Formula; Space group; Theory; Remark; Result
Ta2CoAl3; R-3m; r2SCAN; -; "phonon-limited basal-plane resistivity at 300 K 44.07 μΩ-cm; c-axis electron-phonon resistivity at 300 K 33.39 μΩ-cm; EPC constant λ 0.386; electron mean free path at 300 K 3.775 nm"
Mg4Te3S; P-43m; MS2; doubtful: it includes the strain energy of another functional's geometry; mixing energy relative to MgTe and MgS in the F-43m structure 35.11 meV per atom